Task: estimate the r2SCAN+rVV10 result for a film of Cu₂SiS₃(010) (Cc) on GaSb(110) (F4̄3m).
Answer: work of separation 0.55 J/m², shortest distance across 2.41 Å and interface dipole 0.73 eV

Task: estimate the hybrid DFT (HSE06) result for C54-TiSi₂(010)/Si(001) interface with B substituted for Si (1.35 x 10^14 cm^-2) (remark: another sort of site lies lower; the contact is strongly strained; the reference site may not be converged; an idealized interface; the same calculation in r2SCAN failed its lab check).
Answer: segregation energy (from the interior of Si) -1.20 eV, segregation energy (from the interior of C54-TiSi2) -2.22 eV and partition energy (inside C54-TiSi2 less inside Si) 1.03 eV

Task: estimate the r2SCAN with HSE06 band edges result for Pd on InGaAs2(001) (remark: this method failed a lab check: a barrier's change between two contacts on one III–V crystal; this method failed a lab check: a barrier's change between two nitrides or other such compounds on Si or Ge).
Answer: electron barrier -0.03 eV and hole barrier 0.55 eV

Q: What does DFT (r2SCAN) give for interfacial selenium impurity on germanium lattice sites, NiGe(101) on Ge(111) (1.79 x 10^14 cm^-2) (remark: an idealized interface; this method failed its lab check)?
A: The energy relative to the main interface site (in place of Ge, in the interior of NiGe) is 1.46 eV.

Q: What does r2SCAN+rVV10 with HSE06 band edges give for Sc(0001) bonded to fluorite-structured CaF₂(111)?
A: The electron barrier is 1.95 eV.

Q: What does r2SCAN+rVV10 give for a film of Pb₂O₃(102̄) (P2₁/c) on Mg₂PN₃(100) (Cmc2₁)?
A: The work of separation is 1.34 J/m², the shortest distance across is 1.95 Å and the interface dipole is 0.81 eV.

Q: What does r2SCAN+rVV10 with HSE06 band edges give for an AgGaSe₂(101) (I4̄2d)/MgGeAs₂(101) (I4̄2d) stack, coincidence cell 2 (remark: this method missed its lab check)?
A: The valence offset (film less substrate) is -0.27 eV and the conduction offset (film less substrate) is -0.40 eV.

Task: estimate the DFT (r2SCAN) result for the interface between crystalline Zr and a-HfO₂, with 4.5 O/nm² at the interface (remark: a learned potential made the glass).
Answer: work function of the parted electrode 3.793 eV and unrelaxed work of separation 3.485 J/m²

Task: estimate the r2SCAN+rVV10 with HSE06 band edges result for P42/mnm GeO2(110) on P63/mmc AgCoO2(10-10).
Answer: valence offset (film less substrate) -2.41 eV and conduction offset (film less substrate) -1.45 eV

Task: estimate the r2SCAN+rVV10 result for a film of NbSe₂(0001) (P6₃/mmc) on ZrNi₃(0001) (P6₃/mmc).
Answer: work of separation 2.16 J/m², shortest distance across 2.36 Å and contact potential 1.05 eV

Q: What does DFT (r2SCAN) give for a TiS/Ge(110) Schottky contact?
A: The interface energy is 1.12 J/m².

Task: estimate the r2SCAN with HSE06 band edges result for the interface between Pd₃Cd and a-HfO₂ (remark: a learned potential made the glass; doubtful).
Answer: hole barrier 3.24 eV

Task: estimate the r2SCAN with HSE06 band edges result for the interface between crystalline Hf₃AlC₄ and a-Al₂O₃, with 7 O/nm² at the interface (remark: a learned potential made the glass; doubtful).
Answer: hole barrier 4.262 eV

Q: What does DFT (r2SCAN) give for Sb in W at 400 K?
A: The free energy of segregation to grain boundaries is -1.827 eV, the segregation energy at the deepest site is -2.269 eV and the volume added per dissolved atom is 3.407 Å³.

Q: What does r2SCAN+rVV10 with HSE06 band edges give for a FeSi(110) (P2₁3)/Rb₂S₃(100) (Cmc2₁) stack?
A: The valence offset (film less substrate) is 0.27 eV and the conduction offset (film less substrate) is -0.67 eV.

Task: estimate the DFT (r2SCAN) result for monolayer WSe₂ covered by a-Ga₀.₆Zr₀.₄O₁.₄₆N₀.₁₆ (remark: a learned potential made the glass; this method failed its lab check).
Answer: insulator density 5.062 g/cm³ and insulator's optical permittivity 4.025

Task: estimate the r2SCAN+rVV10 result for Os(0001) bonded to pseudobrookite-structured Ta₃N₅(011) (remark: this method failed its lab check).
Answer: work of separation 1.94 J/m², work of adhesion (at most twice the metal's surface energy) 1.94 J/m² and contact angle 118 degrees

Task: estimate the r2SCAN with HSE06 band edges result for a ScAs/BeTe(001) Schottky contact (remark: this method failed a lab check: a barrier's change between two contacts on one III–V crystal; this method failed a lab check: a barrier's change between two nitrides or other such compounds on Si or Ge).
Answer: electron barrier 1.69 eV and hole barrier 0.72 eV

Q: What does HSE06 + spin-orbit coupling give for MgS0.25Se0.6875Te0.0625/InP on InP(110)?
A: The hole barrier from the first layer into the second is -1.119 eV, the calculated first layer's gap is 3.228 eV and the calculated second layer's gap is 1.384 eV.

Q: What does r2SCAN+rVV10 give for P-4m2 Ga2AsP(100) [zincblende (110)] on I-42d ZnGeP2(110)?
A: The work of separation is 2.06 J/m², the shortest distance across is 2.32 Å and the interface dipole is -0.15 eV.

Task: estimate the r2SCAN+rVV10 with HSE06 band edges result for a Cu₂ZnGeS₄(110) (I4̄2m)/Sc₂S₃(001) (Fddd) stack.
Answer: valence offset (film less substrate) 0.07 eV and conduction offset (film less substrate) -0.20 eV

Q: What does r2SCAN+rVV10 give for a film of PdHg(101) (P4/mmm) on LiH(100) (Fm3̄m)?
A: The shortest distance across is 1.74 Å and the interface dipole is 1.56 eV.

Task: estimate the r2SCAN+rVV10 with HSE06 band edges result for a ZnP₂(001) (P4₃2₁2)/MnTiO₃(101̄4) (R3̄) stack.
Answer: valence offset (film less substrate) 1.29 eV and conduction offset (film less substrate) 0.06 eV

Q: What does r2SCAN+rVV10 give for a film of LaRh(010) (Cmcm) on InS(100) (Pnnm)?
A: The shortest distance across is 2.37 Å and the interface dipole is -2.57 eV.

Task: estimate the r2SCAN with HSE06 band edges result for a MgAg/O-terminated diamond(110) Schottky contact (remark: this method failed its lab check).
Answer: electron barrier 2.90 eV and hole barrier 2.40 eV

Task: estimate the r2SCAN with HSE06 band edges result for the interface between PtSi and a-Al₂O₃ (remark: a learned potential made the glass; doubtful).
Answer: hole barrier 3.877 eV

Task: estimate the r2SCAN+rVV10 result for a film of BaCl₂(100) (Pnma) on SnO₂(100) (P4₂/mnm).
Answer: work of separation 0.92 J/m², shortest distance across 2.53 Å and interface dipole -0.89 eV

Task: estimate the r2SCAN+rVV10 result for a film of RbAu(110) (Pm3̄m) on As₂Te₃(201) (C2/m).
Answer: work of separation 0.47 J/m², shortest distance across 2.69 Å and interface dipole -1.57 eV

Task: estimate the r2SCAN+rVV10 with HSE06 band edges result for Pnma LaAsTe(001) on R-3m CaCN2(01-12).
Answer: valence offset (film less substrate) 2.18 eV and conduction offset (film less substrate) -2.22 eV

Q: What does r2SCAN+rVV10 with HSE06 band edges give for PtS2 on WSSe (remark: this method failed a lab check: barrier for holes)?
A: The hole barrier from the lower sheet into the upper is 1.594 eV.

Task: estimate the r2SCAN+rVV10 result for a film of VP(101̄0) (P6₃/mmc) on Ti₂InN(0001) (P6₃/mmc).
Answer: work of separation 3.90 J/m², shortest distance across 2.26 Å and contact potential 0.04 eV

Task: estimate the r2SCAN with HSE06 band edges result for crystalline NbTaN2 on amorphous HfSiO4 with 7 O/nm² between them (remark: a learned potential made the glass; doubtful).
Answer: hole barrier 2.855 eV